{"formula": "hexagonal La2O3", "case": "substitutional Co impurity at the La site, q = +3, S = 5/2, approximate Cs symmetry", "xc": "r²SCAN on HSE06 geometries", "remark": "a lower, rearranged state exists", "total cobalt spin population [electrons]": 3.14, "total lanthanum spin population [electrons]": 0.04, "total oxygen spin population [electrons]": 1.82}